When the antipolar Pbca phase of ZrO2 with Er substituted on 6.25% of the cation sites and 1.56% of the O sites vacant for charge compensation (on a (001) polar-phase template at 0% epitaxial strain, in its own energetically favored orientation, one Zr30Er2O63 quasirandom configuration) is calculated with r2SCAN+rVV10, the average AIM (Bader) charge of Er is 2.20 e, the average AIM (Bader) charge of Zr is 2.69 e and the average AIM (Bader) charge of O is -1.35 e.